## near-interface N dangling bond with two Si back bonds for Si3N4 on polar-oriented Al0.25Ga0.75N, 2.6 Å into the amorphous Si3N4 from interface 2, the N face, (000-1), of Al0.25Ga0.75N against Si3N4
HSE06 results
remark: one site in one model; shallow levels aren't counted
thermodynamically stable charge state for EF at the Al0.25Ga0.75N valence band maximum: 1 e
q(EF = E_CBM), Al0.25Ga0.75N: -1 e

## a-In–Ga–Zn–O with cation ratio In:Ga:Zn = 1:1:4, Zn atom (bonded to 4 O; 2.60 Å from the defect) at an O vacancy holding two H (charge 0; as two H on metals; the missing O was bonded to 1 In, 1 Ga and 2 Zn; nearest metals Ga at 1.8 Å, Zn at 2.1 Å, In at 2.4 Å, Zn at 2.6 Å and Ga at 3.3 Å)
HSE06 on r2SCAN geometries results
remark: such values missed their lab check; a learned potential made the glass
C_Q (e²qQ/h) of ⁶⁷Zn: -19.2 MHz

## C vacancy near the interface of nitrided SiO2 on the polar faces of 4H-SiC, 3.2 Å into the 4H-SiC from interface 2, the C face, (000-1), of 4H-SiC against nitrided SiO2, at a site bonded to 4 Si
HSE06 results
remark: one site in one model; includes a wider rearrangement of the stack; the carrier is trapped on other atoms nearby; involves a charge that breaks a bond of the interface's own; not converged with the cell's size; this method missed its lab check
U_eff (q = +1): 0.10 eV

## bare TiN(100), surface N atom (bonded to 5 Ti, and to Zr of the adsorbate; 0.1 Å above the adsorbate-free surface's top heavy atom) beside the adsorbed product of the step ZrCp(NMe2)3 → Zr(C5H5)(NMe2)2* + NMe2*, coverage 0.86 per nm²
PBEsol ΔSCF on r2SCAN+rVV10 geometries results
remark: its lab check passed, but had no case like this; the program warned about the relaxation's electronic state; the product may have lower forms
N 1s binding energy (referenced to the Fermi level, calibrated to one measured line): 397.71 eV
N 1s BE shift from the substrate signal: 0.27 eV

## fluorinated rutile SnO2(110), with 9.3 F per nm², ligand transfer F* + Si(CH3)4 → CH3* + SiF(CH3)3, which hands CH3 to a top Sn atom (originally bonded to 5 O and 1 F), 1.29 nm² cell
r2SCAN+rVV10 results
remark: sensitive to the slab's thickness; the product has a lower form
zero-point energy correction to the reaction energy, from separated reactants to separated products: 0.02 eV

## COOH adsorbed on Rh(111) precovered with 9.9 F per nm², 1.01 nm² cell
rev-vdW-DF2 results
shortest O-Rh distance (adsorbate O, surface Rh): 2.11 Å
shortest C-Rh distance (adsorbate C, surface Rh): 2.01 Å
maximum O–C bond distance in the adsorbate: 1.28 Å
O–H bond distance in the adsorbate: 1.04 Å

## adsorbed Si2H6 on iPr-amd-precovered (1.3 nm⁻²) Ni/Si-terminated NiSi(111), 1.54 nm² cell, iPr-amd: N,N'-diisopropylacetamidinate
rev-vdW-DF2 results
remark: this method missed its lab check on clean surfaces; an adsorbed state may be short-lived; the clean surface's cell may differ in width; it binds differently on the clean surface
adsorption energy penalty vs. the clean surface (positive = weaker binding): 0.01 eV

## Al_Si close to the SiO2–Si3N4 interface, 1.1 Å into the amorphous SiO2 from interface 2, at a site bonded to 1 N + 3 O, Fermi level at the VBM of amorphous Si3N4, against fcc Al and Si
HISS results
remark: one site in one model; a hybrid's energy for a metal is a doubtful reference; not checked against measurements
formation energy of the defect with charge q = 0: 1.62 eV
formation energy of the defect with charge q = -1: 2.19 eV

## baddeleyite-type hafnia, As substitutional on O, threefold O site, charge +5, As relaxed off the site, like an interstitial beside a vacancy, no free-carrier scattering, 1e20 defects/cm³, averaged over directions
PBEsol (partly with r2SCAN force constants) + T-matrix and Boltzmann transport results
remark: the same calculation in r2SCAN missed its lab check on dopants that give free carriers; the defect's scattering is probably a little low; the host's anharmonic force constants fit less well than usual
kL (T = 200 K): 11.3 W/(m K)
kL (T = 400 K): 6.76 W/(m K)
kL (T = 600 K): 5.03 W/(m K)

## surface reaction CH3CHCCHCCHCH_ads → CH3CCCHCCHCH_ads + H_ads on CoSi2(110), Co/Si termination
rev-vdW-DF2 results
transition-state C–H bond length for the bond being broken: 1.66 Å
magnitude of the imaginary frequency at the transition state in the rigid-slab approximation: 741 cm-1
net atomic Bader charges summed over the adsorbate in the transition state: -2.79 e
change in forward activation energy on including zero-point energy: -0.12 eV

## amorphous In-Ga oxide (In:Ga = 1:1), metal with a share of the trapped electrons at interstitial H (charge -1; with two electrons trapped on metals)
LAK ΔSCF on r2SCAN geometries results
remark: not checked against measurements; a learned potential made the glass; some sites may ionize in a larger cell; most sites include a lasting rearrangement of the glass; most sites are probably less stable than at charge +1
intersite spread in the chemical shift of the Ga 2p photoelectron binding energy (1σ, restricted to the 11 sites where that atom is Ga): 0.34 eV

## α-cristobalite SiO2(101) with 4.9 single silanols per nm², reaction O-SiH(NMe2)2* + H2O → O-Si(NMe2)2(OH)* + H2 (co-reactant's ligand exchange; following O-H* + SiH(NMe2)3 → O-SiH(NMe2)2* + HNMe2; the grafted Si is bonded to one O of the surface), 1.63 nm² cell
r2SCAN+rVV10 results
remark: not checked against measurements; includes a rearrangement after desorption
ΔE_des (gaseous product): -0.37 eV